DFT results

At the DFT (PBEsol) level, a (100)-oriented surface of Ga<sub>2</sub>BAsSb<sub>2</sub> in Imm2, No. 44 (4.0 Å film) shows a calculated band-gap energy of 0.88 eV.
At the DFT (PBEsol) level, a two-dimensional crystal of SnGeSeS (remark: doubtful: it includes the strain energy of another functional's geometry) shows a mixing energy relative to isostructural SnGeSe<sub>2</sub> and SnGeS<sub>2</sub> sheets of 23.63 meV per atom.
At the DFT-LDA level, the (010) surface of Cu2GeSe3 in Cc (17.9 Å film) shows a CBM depth below vacuum of 4.90 eV.
According to DFT (PBEsol), a (110)-oriented surface of BaCuInH<sub>6</sub> in F-43m, No. 216 (8.1 Å film) has a work function Φ of 3.81 eV.